Simulation summary

We ran DFT (LDA) on CaBiO2Cl in #11 and found that its enthalpy of formation is -2.18 eV/atom.
When BaAg3In in I4mm is calculated with rev-vdW-DF2, the enthalpy of formation is -0.23 eV/atom.
We ran r2SCAN+SOC on Pd6Cu2AgZn3 in #2 (remark: doubtful: it includes the strain energy of another functional's geometry) and found that its enthalpy of formation is -0.26 eV/atom.
We ran DFT-r2SCAN on InAl3AsSb3 in R3m and found that its enthalpy of formation is -0.31 eV/atom.
When TlCu2NbS4 in #40 is calculated with SevenNet-0 (machine-learned potential), the enthalpy of formation is -0.63 eV/atom.
When Sr3Bi2O8 in #166 is calculated with vdW-DF2, the enthalpy of formation is -1.97 eV/atom.
When Ni2SnSb in P-6m2 is calculated with MACE-MPA-0 (machine-learned potential), the enthalpy of formation is -0.27 eV/atom.
When RuZn6 in #225 is calculated with PET-MAD-S 1.6 (machine-learned potential), the enthalpy of formation is -0.20 eV/atom.
We ran DFT-PBEsol on Sc4PtAg3 in #123 and found that its enthalpy of formation is -0.54 eV/atom.
We ran DFT-HSE06 on TiTa2Mo6 in #162 and found that its enthalpy of formation is -0.11 eV/atom.
When PbGe5 in Imm2 is calculated with DFT-PBEsol, the enthalpy of formation is 0.12 eV/atom.
When CsNbO3 in #99 is calculated with DFT-HSE06, the enthalpy of formation is -2.58 eV/atom.
We ran DFT (LDA) on Ag3AlGa2O6 in #12 and found that its enthalpy of formation is -1.81 eV/atom.
We ran DFT-PBEsol on Mg2Cd4S3Se3 in #10 and found that its enthalpy of formation is -0.77 eV/atom.
We ran DFT (LDA) on CdGa2S3Se in P1 and found that its enthalpy of formation is -0.76 eV/atom.
We ran DFT-HSE06 on TaTi3Sb2P2 in #156 and found that its enthalpy of formation is -0.90 eV/atom.
When Pb2CuO2F2 in I4/mmm is calculated with vdW-DF2, the enthalpy of formation is -1.73 eV/atom.
When Ga2AlBSb4 in #156 is calculated with r2SCAN+SOC, the enthalpy of formation is 0.04 eV/atom.
We ran DFT (LDA) on Na3AuO in #221 and found that its enthalpy of formation is -0.87 eV/atom.
We ran DFT-r2SCAN on Na3ScO3 in Pm-3m and found that its enthalpy of formation is -2.30 eV/atom.
We ran DFT (LDA) on Ru2Ni in I4/mmm (remark: doubtful: it includes the strain energy of another functional's geometry) and found that its enthalpy of formation is 0.15 eV/atom.
We ran DFT-PBEsol on ordered Ru5Si0.5Ge0.5 in #12 and found that its enthalpy of formation is 0.02 eV/atom.
We ran r2SCAN+D3(BJ) on ordered Ti0.2Zr0.8S0.6Se1.4 in #156 and found that its enthalpy of formation is -1.60 eV/atom.
When TaSn3S4Se4 in #156 is calculated with SevenNet-0 (machine-learned potential) (remark: doubtful: it includes the strain energy of another functional's geometry), the enthalpy of formation is -0.50 eV/atom.
When L12 Mn3Ge is calculated with RPA@PBEsol (remark: doubtful: it includes the strain energy of another functional's geometry), the enthalpy of formation is -0.07 eV/atom.
We ran OFR2 on Sr2Pt2Cd in Immm (remark: doubtful: it includes the strain energy of another functional's geometry) and found that its enthalpy of formation is -0.74 eV/atom.
We ran DFT-PBEsol on ordered In0.5Ga0.5As0.25P0.5Sb0.25 in #3 and found that its enthalpy of formation is -0.18 eV/atom.
When In4CN2O in #121 is calculated with SOGGA, the enthalpy of formation is -0.07 eV/atom.
When Ba2SrSeO6 in #225 is calculated with AM05, the enthalpy of formation is -2.20 eV/atom.
We ran SCAN on LaHBr2 in #160 (remark: doubtful: it includes the strain energy of another functional's geometry) and found that its enthalpy of formation is -1.93 eV/atom.
When Al7P2Bi3Sb2 in #160 is calculated with PET-MAD-S 1.6 (machine-learned potential), the enthalpy of formation is -0.19 eV/atom.
We ran SOGGA on Ge11C5 in #156 (remark: doubtful: it includes the strain energy of another functional's geometry) and found that its enthalpy of formation is 1.05 eV/atom.